Calculated properties

Crystal	Symmetry	Case	Method	Remark	Enthalpy of formation [eV/atom]
AsGa2In2P2Sb	Pmm2, No. 25	superlattice with 1/1 periodicity	SCAN	doubtful: it includes the strain energy of another functional's geometry	-0.3
AlCsF4	I-4m2, No. 119	-	PET-MAD-S 1.6 (machine-learned potential)	-	-3.6
GeSi7Ta2W2	Pm, No. 6	superlattice with 2/2 periodicity	SevenNet-l3i5 (machine-learned potential)	-	-0.3
ScVAlAs	Pmn21	-	r2SCAN	doubtful: it includes the strain energy of another functional's geometry	-0.5